Calculated properties

SnHfGe2O8 [I-4m2] by MACE-MPA-0 (machine-learned potential) → atomic volume 11.9 Å³ per atom
magnesium zinc tin oxide MgZnSn2O6 [Pm], [010] axis strained uniaxially by +1.5% by rigid-ion Morse (force field) → atomic volume 11.7 Å³ per atom